HSE06+D3(BJ) run on near-interfacial O-DB (backed by 2 Hf, H added) in the amorphous HfO2/1L-WSe2 stack, distance from interface 1 into the amorphous HfO2: 1.5 Å (remark: one site in one model; a lower structure may be missing; not checked against measurements) finished: binding energy (positive if bound) relative to interstitial H 5.3 Å into the amorphous HfO2 (Fermi level at the VBM of monolayer WSe2) = 0.98 eV, binding energy (positive if bound) relative to interstitial H 5.3 Å into the amorphous HfO2 (Fermi level at mid-gap of monolayer WSe2) = 0.98 eV, binding energy (positive if bound) relative to interstitial H 5.3 Å into the amorphous HfO2 (Fermi level at the CBM of monolayer WSe2) = 0.51 eV